HSE predicts that BaCuBSe3 (P21, #4) has a computed minimum direct band gap of 3.07 eV, a computed band gap with SOC of 2.95 eV, a crystallographic density Dx of 4.73 g/cm3 and an energy relative to competing phases of 20 meV per atom.
HSE gives NaSr2Zr2TaN6 (C2/m, #12) a computed minimum direct band gap of 1.92 eV, a crystallographic density Dx of 6.58 g/cm3 and an energy relative to competing phases of 59 meV per atom.
HSE gives ZnSnO2 (C2/m) a computed minimum direct band gap of 2.81 eV.
HSE predicts that In2ThF6 (P-62m, #189) has a computed minimum direct band gap of 3.00 eV.
HSE gives Na2LiP7 (P-1, #2) a computed minimum direct band gap of 2.88 eV.
r2SCAN+U predicts that Mn2PtO6 (Pnnm, #58) has a computed minimum direct band gap of 0.76 eV.
r2SCAN+U predicts that Cu2MgO4 (P2/m, #10) has a computed minimum direct band gap of 0.96 eV.
HSE predicts that Gd3YO6 (Ia-3, #206) has a computed minimum direct band gap of 5.32 eV and a computed band gap with SOC of 5.25 eV.
r²SCAN gives ZnAl2SiN4 (I-4, #82) a computed minimum direct band gap of 4.14 eV.
r2SCANh predicts that CrNbVO6 (P312) has a computed minimum direct band gap of 2.04 eV and a crystallographic density Dx of 5.29 g/cm3.
HSE gives ZnSe (P4/nmm) a computed minimum direct band gap of 2.66 eV. Experiment gives ZnSe (cubic, F-43m) a band gap of 2.8 eV.
HSEsol gives LaSb3Te7Se2 (C2221) a computed minimum direct band gap of 1.26 eV, a computed band gap with SOC of 0.94 eV, a crystallographic density Dx of 5.86 g/cm3 and an energy relative to competing phases of 138 meV per atom.